First-principles data

Formula, Symmetry, System, Theory, Remark, Result
TaSiC₂, P3m1, -, PBE, -, heat of formation 0.0 eV atom⁻¹
InGaSe₂, -, "free-standing 2D crystal, on the lattice of InGaS2", LAK, doubtful, electron affinity 3.3 eV
AsGa₃N₄, P3m1, -, GFN1-xTB (tight binding), -, wavenumber of the lowest-lying optical phonon at the Brillouin zone centre (negative if imaginary) -84.68 1/cm
Ta₂NbSe₂Te₄, Cm, "+1.5% uniaxial strain along [001], other dimensions held", LDA, -, electronic DOS in a window of about ±0.2 eV centered on the Fermi energy 0.343 states/eV per atom